Calculated properties

When the (0001) surface of GeSb4Te6S (P-3m1) (ending in Te over Sb and S, from the bulk band edges) is calculated with r2SCAN+rVV10, the ionization potential is 4.63 eV. When RbCrV2O7(210) surface (P2/c) (top layer 2 O, then O, from the bulk band edges) is calculated with hybrid DFT (HSE06), the ionization potential is 7.70 eV.